Calculated properties

compound, space group, case, method, surface energy [J/m²]
Er3Mn2Co7, R-3m, (01-12) surface, r2SCAN, 1.83
hexagonal AuScSi(10-12) surface, No. 187, -, r2SCAN, 1.42
α-WSi2(001) surface, -, -, r2SCAN, 2.68
orthorhombic MoCeN2(111) surface, No. 62, -, r2SCAN, 1.74
tetragonal Al4Nb2Sc(103) surface, No. 139, -, r2SCAN, 2.01
tetragonal BiPd6Tm(112) surface, No. 123, -, r2SCAN, 1.28
SrGa2Sb2, R-3m, (10-14) surface, r2SCAN, 0.32
RbPdCd3, Imma, (001) surface, r2SCAN, 0.50
cubic La4Si3(321) surface, No. 220, -, PBEsol, 1.07
Fe7Mo6 mu phase(01-12) surface, -, -, r2SCAN, 2.66
cubic InPt4Pr(311) surface, No. 216, -, r2SCAN, 1.38
orthorhombic Ni9Sr2Ge(131) surface, No. 65, -, r2SCAN, 1.52